Calculated properties

W4S3Se5 (P3m1), -1% biaxial strain in the (0001) plane | revTPSS | hole mass (harmonic mean over directions) 0.921 m_e
MgZnTe2 (P3m1) | PBE | hole mass (harmonic mean over directions) 0.283 m_e
Zn<sub>3</sub>GaAlO<sub>6</sub> (R3m, rhombohedral), uniaxial strain ∥ [0001]: -3% | PBEsol | hole mass (harmonic mean over directions) 1.061 m_e | energy relative to the unstrained cell 7.489 meV/atom | uniaxial stress, positive in tension -7.072 GPa
ordered InCl<sub>0.5</sub>I<sub>0.5</sub> (Amm2, orthorhombic) | WC | hole mass (harmonic mean over directions) 0.312 m_e
NaH<sub>2</sub>N (I-4, tetragonal), at 2 gigapascals | r2SCAN (remark: doubtful) | hole mass (harmonic mean over directions) 4.829 m_e
SnSi2O6 (C2), -0.75% biaxial strain in the (001) plane | PBE | hole mass (harmonic mean over directions) 3.106 m_e
YNiSb (F-43m) | r2SCAN | hole mass (harmonic mean over directions) 0.229 m_e
ordered W<sub>0.75</sub>Mo<sub>0.25</sub>Se<sub>2</sub> (Pmm2, orthorhombic), uniaxial strain ∥ [010]: -3% | PBE+D3(BJ) | hole mass (harmonic mean over directions) 0.730 m_e | energy relative to the unstrained cell 4.594 meV/atom | uniaxial stress, positive in tension -2.576 GPa